Calculated properties

Q: What does AM05 give for the point defect Pb$_{\mathrm{Sb}}$ in skutterudite IrSb$_{3}$ (sublattice concentration 1/24) (remark: doubtful)?
A: The net spin moment of the cell is 0.001 μB and the largest spin moment on one atom is 0.000 μB.